Crystal  System  Functional  Remark  Reverse reaction barrier with an intermediate as the initial state [eV]  Overall activation energy with desorption included, taken as the largest climb from any state to a later one [eV]
Si(111) terminated with one Cl per outermost Si atom  etch step (*Si)SiCl3 → *SiCl + SiCl2(g) (SiCl2 leaving; once the site has reacted with 2 HCl), 1.15 nm² cell  rev-vdW-DF2//r2SCAN+rVV10  r2SCAN+rVV10 missed its lab check on barriers; includes the strain of a crowded layer; its electronic state is in doubt  0.26  0.31